With vdW-DF-cx, we obtain for Ni3N2 (R-3c) a mean atomic volume of 9.2 Å³ per atom.

Calculations on cubic double perovskite Sr2AlNbO6 with BEEF-vdW yield a bulk modulus B0 of 163 GPa.

With MS-PBEl, we obtain for CuMoO4 (P4/nbm) a theoretical band gap Eg of 0.00 eV.

Calculations on CS2 (P42/mnm) (+2.25% (001) biaxial strain, out-of-plane dimension fixed) with LDA (remark: doubtful) yield a directionally averaged hole effective mass (harmonic mean) of 1.097 mₑ.

With LDA, we obtain for CrRh2Se4 (C2/m) (spins up-up-down) (remark: doubtful) a ΔE relative to the FM-initialised state of -43.02 meV per Cr atom.

With r²SCAN, we obtain for In4Pb (P-3m1) a density of electronic states g(E) within roughly 0.2 eV on either side of the Fermi level of 0.435 states/eV per atom.

Calculations on 1T-VS2 (at 3 GPa) with HSE06+D3(BJ) yield a density of electronic states g(E) within roughly 0.2 eV on either side of the Fermi level of 0.456 states/eV per atom.

Calculations on Ru2Co4Ag (R3m) with MACE-MPA-0 (machine-learned potential) (remark: without LO-TO splitting) yield an ω_max(Γ) of 218 1/cm.